Calculated properties

When zinc-blende InP (space group F-43m) is calculated with GFN1-xTB (tight binding), the aggregate compressional wave velocity VP is 4.733 km s⁻¹, the polycrystalline shear wave velocity is 2.359 km s⁻¹ and the Debye characteristic temperature from elastic data is 263.8 K. Experiment gives it a longitudinal speed of sound of 5.13 km/s, a transverse speed of sound of 3.1 km/s (zincblende, 300 K) and a Debye temperature of 420 K (cubic, 300 K).
We ran SevenNet-l3i5 (machine-learned potential) on HgTe (space group F-43m) and found that its aggregate compressional wave velocity VP is 2.588 km s⁻¹, its polycrystalline shear wave velocity is 1.277 km s⁻¹ and its Debye characteristic temperature from elastic data is 128.2 K. As measured, it has a longitudinal speed of sound of 2.76 km/s (298 K) and a Debye temperature of 147.5 K (calorimetric, limit T to 0 K).